According to ωB97X-D3(BJ), the transition state of the gas-phase silylation Co(EtCp)2 + SiH4 → Co(EtCp)(SiH3) + EtCpH (quartet path; EtCpH: 1-ethylcyclopentadiene) has an absolute value of the imaginary frequency of 1395 cm-1, an internuclear distance R(Co–H) of the additional bond between the two reactant fragments of 1.92 Å, a MBO(Co–H) for the additional bond between reactants 1 and 2 of 0.18, a sum of Hirshfeld charges on the atoms of the first reactant of 0.10 e and a net unpaired spin population on the atoms from the first reactant of 2.94.

At the B3LYP-D4/C-PCM level, the second transition state in the aqueous oxidation of the Si-H bond of Si(SiH3)(OH)2-H (a cluster model of silicon) by H2O2 with HF (3 further explicit waters, etchant at 1 mol/L, its parts already together, multistep oxidation; at this point: H-O forms, Si-H breaks, O-O breaks and 2 H transfers) shows a length of the Si–H bond to the leaving group of 1.607 Å and an absolute value of the imaginary frequency of 655 cm-1.

According to LC-ωPBE-D3(BJ)/SMD//B3LYP-D4, the aqueous cleavage of the Al-P bond of AlCl2(H2O)-PH2 (a cluster model of AlP) by HF (3 further explicit waters, etchant at 1 mol/L, a path on which the metal first binds the new group) (remark: this method missed its lab check; the change with temperature is unreliable; the metal has fewer neighbors than in many solids, so may react far more easily than its film; the metal may hold too few waters; ωB97M-V's barriers on metals are below measured ones) has a log10 of the pseudo-first-order Eyring rate constant per bond in s⁻¹ at 80 °C and 1 mol/L etchant of 4.3.

At the PBEsol ΔSCF on r2SCAN geometries level, substitutional strontium on the hafnium site paired with substitutional carbon on the oxygen site in HfZrO4 [Pc, no. 7] (polar orthorhombic phase, Hf and Zr in alternate (001) planes, charge -2, on the O site with 2 Hf at 2.12 to 2.24 Å and 2 Zr at 2.15 to 2.26 Å, atom: Hf with 6 O at 2.03 to 2.27 Å and 1 C at 2.11 Å, 2.1 Å from the defect) (remark: such values missed their lab check, which had only other elements; the frozen core may make Hf's shifts 10 to 20% too large) shows an E_B(Hf 4f) − E_B(Hf 4f, perfect crystal) of -1.12 eV.

According to rev-vdW-DF2//r2SCAN+rVV10, PH3 adsorbed on the bare (111) surface of Ge in a (2×2) adatom plus rest-atom reconstruction (molecular adsorption, coverage 0.60 nm⁻²) (remark: the same calculation in r2SCAN+rVV10 missed its lab check) has an electronic adsorption energy ΔE_ads, exothermic negative of -0.32 eV.

At the r2SCAN+rVV10 level, the band of the C-C stretch of CH bonded to two C (mixed with the bend of CH bonded to two C; 2 modes per cell) at the reacting site after the step Si-H* + Ir(acac)3 → Si-Ir(acac)2* + Hacac on H/Si(100)-(2×1) at 1 ML coverage (one H on each dimerized Si) (cell area 1.2 nm²) (remark: the product may have lower forms) shows a harmonic wavenumber of the lowest mode in the band of 1540 cm-1 and a highest harmonic frequency in the band of 1549 cm-1.

According to PBEsol, Zr migration in bulk fcc Cu (remark: the same calculation in r2SCAN missed its lab check) has a diffusion activation energy Q, including any defect formation of 1.67 eV.

According to harmonic transition-state theory on optB88-vdW//rev-vdW-DF2, CCCHC(O)CO* dissociation into CCCHCO* and CO* on Rh(100) (remark: the same calculation in rev-vdW-DF2 missed its lab check on barriers) has a decadic logarithm of the forward rate coefficient in s⁻¹ at 200 °C of 10.8, a decadic logarithm of the forward rate coefficient in s⁻¹ at 300 °C of 11.3, a decadic logarithm of the forward rate coefficient in s⁻¹ at 400 °C of 11.6 and a log10 of the backward rate constant in site⁻¹ s⁻¹ at 300 °C and unit coverages of 1.1.

At the DD-PBE0 on HSE06 geometries level, substitutional nitrogen on the oxygen site paired with substitutional chlorine on the oxygen site in baddeleyite (ZrO2) (charge +3, spin 1/2, on the O site with 3 Zr at a mean 2.09 Å and the O site with 3 Zr at a mean 2.09 Å, about C1 symmetry, nucleus: Zr with 7 O at 2.03 to 2.28 Å, 3.1 Å from the atom with the most spin) (remark: the isotropic part lacks core polarization) shows an anisotropic component (A∥ − A_iso)/2 of the ⁹¹Zr hyperfine tensor of -3.08 MHz.

According to r2SCAN on HSE06 geometries, substitutional zirconium on the silicon site paired with substitutional carbon on the silicon site in alpha-quartz SiO2 (charge -1, spin 1/2, about C1 symmetry, nucleus: O with 1 C at 1.37 Å and 1 Si at 1.62 Å, 1.37 Å from the atom with the most spin) (remark: a lower, rearranged state exists; in a test radical the isotropic part was over 25% off the all-electron value) has an isotropic ¹⁷O hyperfine constant A_iso of -12.3 MHz and an electron–nuclear dipolar coupling constant T for ¹⁷O (A∥ = A_iso + 2T) of -15.3 MHz.

At the r2SCAN+rVV10 level, one Pb atom on free-standing graphene with a divacancy whose 4 rim atoms are replaced by N and O in turn (where it lands) (remark: this method missed its lab check) shows an out-of-plane distance from the centre plane of the sheet of 1.47 Å.

At the LAK on r2SCAN geometries level, a Ga atom (bonded to 4 O; 3.17 Å from the defect) at interstitial H (charge -1; as H on metal; nearest metals Zn at 1.6 Å, Ga at 1.8 Å, Ga at 2.6 Å, Ga at 3.2 Å and In at 3.2 Å) in amorphous mixed oxide of indium, gallium and zinc in the atomic proportions 1:2:1 (remark: such values missed their lab check; a learned potential made the glass; usually not the lowest form at this charge; includes a lasting rearrangement of the glass; the sign means little, as η is near 1) shows a quadrupole interaction constant C_Q of the ⁷¹Ga nucleus of 15.6 MHz.

According to RPBE on r2SCAN geometries, gallium interstitial in amorphous Mo2C (atom relaxed after insertion at the largest voids, unweighted mean over sites) (remark: the same calculation in r2SCAN missed its lab check; a learned potential made the glass; single hops understate the barrier to diffusion) has a lowest barrier for a single hop of 1.40 eV and a saddle-point solution energy of the lowest-barrier hop vs. bulk Ga of 2.68 eV.

According to PBEsol ΔSCF on r2SCAN+rVV10 geometries, a C atom (bonded to H, 2 C and Co; one of 4 alike) of intact adsorbed CoCp2 on distorted form of the adsorbate-free c-TaN(100) surface (coverage 0.65 × 10¹⁴ cm⁻²) (remark: not checked against measurements; the thin slab distorts; the surface is metastable, as it has a lower form; partly dissociated, with a bond stretched by over 18%; the slab is probably too thin, so it may be 0.4 eV off) has a work-function-corrected C 1s binding energy shift vs. C with 4 bonded H neighbours in CH4 vapour (Φ of the adsorbate-free surface added) of -3.06 eV.

According to HSE06-D3(BJ)//r2SCAN+rVV10, the reaction MgCl2* + NMe3(g) → MgCl2(NMe3)* at a top Mg atom (originally bonded to 5 O) on clean MgO(100) (1.41 nm² surface cell) (remark: not checked against measurements; a state may be metastable) has an energy change on ligand uptake of -0.85 eV.

At the r2SCAN+rVV10//rev-vdW-DF2 level, the reaction Ir(EtCp)(chd)* → Ir(chd)* + (EtCp)* on Ir(211) precovered with 7.7 O per nm² (1.82 nm² cell, chd: 1,3-cyclohexadiene) (remark: the same calculation in rev-vdW-DF2 missed its lab check on clean surfaces' barriers; the barrier may be too high, as the path starts above the reactants' lowest state) shows an E_TS relative to the gas-phase reactant of -2.53 eV and a ΔE_TS relative to the clean surface (gas-phase reference for both) of 3.05 eV.

According to PBEsol, substitutional sodium on the aluminum site in B3 AlSb (charge state -2) has a d_Na–Sb (4 nearest Sb) of 2.81 Å.

According to r2SCAN ΔSCF on HSE06 geometries, an O atom (bonded to 1 Ga at 1.95 Å, 1 W at 1.96 Å and 1 Zn at 2.00 Å; bonded to the added W; 1.6 Å into the amorphous InGa3Zn2O8 from the interface) at W on Ga's site with added H (charge +4; 2.5 Å into the amorphous InGa3Zn2O8 from the interface) in a stack of a-Al2O3 on a-InGa3Zn2O8 (remark: atoms' shifts narrowly missed their lab check; one small model of the interface; includes a wider rearrangement of the stack; an unsure alignment; a lower structure may be missing) has a ΔE_B(O 1s) relative to the same atom in the defect-free system of 1.05 eV.

According to B2GP-PLYP-D3(BJ)//ωB97X-D3(BJ), the gas-phase dissociative electron attachment e⁻ + Zr(SiMe3)(OMe)3 → Zr(SiMe3)(OMe)2⁻ + OCH3 (remark: not checked against measurements; a ground state's spin is unsure) has a minimum energy thermochemically required for the reaction at 0 K of 4.90 eV.

According to r2SCAN+rVV10//rev-vdW-DF2, the Si2H6* → 2 SiH3* reaction on silicon-terminated tetragonal MoSi2(112) precovered with 6.5 bromine atoms per nm² (surface cell area 1.24 nm²) (remark: not checked against measurements; the surface itself rearranges; the layer rearranges into a higher form than its reference, and a lower one may exist; the layer has a lower arrangement that the search missed) has a reaction energy relative to isolated adsorbed species, without coadsorbate interactions of 0.03 eV.

According to r2SCAN, a missing oxygen atom paired with substitutional barium on the hafnium site in monoclinic HfO2 [P2_1/c, no. 14] (0 charge state, on the oxygen site with 3 hafnium neighbors between 2.04 and 2.14 Å) has a net atomic charge from Bader analysis for one O atom 2.9 Å from the center of the defect of -1.32 e, a net atomic charge from Bader analysis for one Hf atom 2.9 Å from the center of the defect of 2.58 e, a net atomic charge from Bader analysis for one O atom 3.0 Å from the center of the defect of -1.32 e, a net atomic charge from Bader analysis for one O atom 3.1 Å from the center of the defect of -1.37 e, a net atomic charge from Bader analysis for one O atom 3.4 Å from the center of the defect of -1.33 e and a net atomic charge from Bader analysis for one O atom 3.5 Å from the center of the defect of -1.33 e.

According to LAK on r2SCAN geometries, an O atom (bonded to 2 Ga and 1 Zn; 2.88 Å from the defect) at an O vacancy with one H 2.2 Å away (charge -1; as H on metal; the missing O was bonded to 4 In; the metals nearest to the vacant site are In at 1.8 Å, In at 2.0 Å, In at 2.4 Å, In at 2.6 Å and In at 3.7 Å) in amorphous In-Ga-Zn oxide (In:Ga:Zn = 3:1:1) (remark: such values missed their lab check; a learned potential made the glass; it may ionize in a larger cell; metals trap two of the electrons, and in HSE06 such forms are almost never as stable as charge +1) has a C_Q (e²qQ/h) of ¹⁷O of 3.91 MHz.

At the rev-vdW-DF2 level, a supported Ir_2 cluster on bare m-WO3(001) (most stable cluster geometry obtained, surface reaction not included) (remark: the same calculation in r2SCAN+rVV10 missed its lab check; an atom lies within the surface) shows a binding energy per atom relative to isolated adatoms (positive = bound) of 0.35 eV, an energy to remove one atom from the cluster as an isolated adatom of 0.70 eV, an E_f/atom, referenced to the bulk metal of 3.32 eV and an E_b = (E_slab + n E_atom − E_cluster/slab)/n of 4.39 eV.

According to r2SCAN, substitutional sodium on the gallium site in alpha-GaN (charge +1, C3v symmetry, local vibrational mode: the 3rd highest of 3, mostly of atoms other than the defect's Na, in a phonon gap) (remark: the ground state's spin is unsure) has a fractional contribution to the kinetic energy of the mode from one nitrogen atom located 2.24 Å from the defect sodium of 0.72, a fractional contribution of the defect's sodium atom to the kinetic energy of the mode of 0.05, a kinetic energy distribution (KED) fraction for the more strongly contributing of 2 N atoms located 2.21 Å from the defect Na of 0.03 and a kinetic energy distribution (KED) fraction for the more weakly contributing of 2 N atoms located 2.21 Å from the defect Na of 0.03.